Relaxed structures from a DFT study of O on S's site next to Ta on Mo's site in MoS2 (P63/mmc); 2H polytype, at the measured lattice

They can include metastable forms, forms that only their symmetry keeps from distorting, and reference structures, such as a clean host or a free molecule. Many lattices were held, and may come from another functional. Learned potentials proposed many of the starting structures, and made any amorphous part.

A supercell with the defect (39 Mo, 1 O, 79 S and 1 Ta atoms, charge -1), relaxed in r2SCAN:
120
Lattice="12.676 0 0 1.5845 -2.7444 -12.324 1.5845 13.7222 0" pbc="T T T"
S 3.167 -1.794 -10.813
S 6.332 -1.815 -10.804
S 9.51 -1.814 -10.804
S 12.675 -1.794 -10.813
S 4.697 0.93 -10.788
S 7.921 0.922 -10.808
S 11.146 0.93 -10.788
S 3.141 3.622 -10.796
S 12.701 3.622 -10.796
S 6.331 3.663 -10.816
S 9.512 3.662 -10.816
S 4.747 6.402 -10.815
S 7.923 6.409 -10.819
S 11.095 6.402 -10.815
S 14.258 6.397 -10.807
S 3.166 9.156 -10.811
S 6.336 9.157 -10.815
S 9.507 9.158 -10.811
S 12.675 9.156 -10.812
O 14.259 0.936 -10.29
Mo 7.921 -0.909 -9.253
Mo 6.328 1.842 -9.257
Mo 9.515 1.842 -9.258
Mo 4.747 4.573 -9.26
Mo 7.922 4.581 -9.264
Mo 11.096 4.573 -9.259
Mo 3.166 7.321 -9.26
Mo 6.338 7.323 -9.264
Mo 9.508 7.322 -9.263
Mo 12.672 7.322 -9.259
Mo 4.752 10.062 -9.259
Mo 7.92 10.07 -9.257
Mo 11.092 10.071 -9.256
Mo 14.259 10.062 -9.257
Mo 4.759 -0.896 -9.242
Mo 11.083 -0.895 -9.242
Ta 1.583 -0.825 -9.225
Mo 3.114 1.821 -9.201
Mo 12.728 1.82 -9.202
Mo 14.259 4.572 -9.242
S 4.748 0.939 -7.691
S 7.921 0.929 -7.707
S 11.094 0.939 -7.692
S 3.177 3.666 -7.687
S 6.338 3.67 -7.708
S 9.504 3.669 -7.708
S 12.665 3.665 -7.687
S 4.753 6.407 -7.709
S 7.922 6.409 -7.71
S 11.089 6.406 -7.707
S 14.258 6.413 -7.7
S 6.336 9.149 -7.706
S 3.168 9.152 -7.709
S 9.506 9.151 -7.706
S 12.675 9.152 -7.704
S 4.762 11.888 -7.681
S 7.925 11.899 -7.695
S 11.086 11.9 -7.695
S 14.25 11.889 -7.68
S 1.583 0.956 -7.545
S 1.585 -0.919 -4.632
S 4.754 -0.916 -4.634
S 7.924 -0.917 -4.635
S 11.093 -0.917 -4.634
S 3.172 1.827 -4.63
S 6.339 1.826 -4.633
S 9.509 1.826 -4.633
S 12.675 1.825 -4.632
S 1.586 4.569 -4.635
S 4.754 4.57 -4.633
S 7.924 4.57 -4.635
S 11.092 4.57 -4.635
S 3.17 7.314 -4.635
S 6.338 7.314 -4.636
S 9.508 7.314 -4.636
S 12.677 7.314 -4.635
S 4.753 10.06 -4.635
S 7.923 10.06 -4.637
S 11.093 10.06 -4.636
S 14.262 10.059 -4.635
Mo 1.585 0.912 -3.077
Mo 4.755 0.912 -3.076
Mo 7.924 0.913 -3.078
Mo 11.092 0.912 -3.076
Mo 3.169 3.656 -3.077
Mo 6.339 3.656 -3.078
Mo 9.509 3.656 -3.079
Mo 12.677 3.656 -3.081
Mo 1.585 6.399 -3.079
Mo 4.754 6.4 -3.08
Mo 7.924 6.4 -3.081
Mo 11.093 6.399 -3.08
Mo 3.17 9.144 -3.08
Mo 6.339 9.145 -3.082
Mo 9.508 9.145 -3.082
Mo 12.677 9.144 -3.081
Mo 4.754 11.889 -3.079
Mo 7.924 11.89 -3.081
Mo 11.093 11.89 -3.081
Mo 14.261 11.889 -3.079
S 3.169 1.828 -1.522
S 6.34 1.827 -1.523
S 9.508 1.828 -1.523
S 12.677 1.831 -1.521
S 1.581 4.569 -1.523
S 4.754 4.572 -1.523
S 7.925 4.572 -1.525
S 11.096 4.569 -1.523
S 3.169 7.314 -1.525
S 6.339 7.316 -1.527
S 9.509 7.315 -1.527
S 12.677 7.314 -1.525
S 1.585 10.059 -1.525
S 4.755 10.059 -1.526
S 7.924 10.06 -1.528
S 11.093 10.059 -1.527
S 3.169 12.804 -1.524
S 6.339 12.803 -1.524
S 9.508 12.804 -1.525
S 12.677 12.804 -1.524
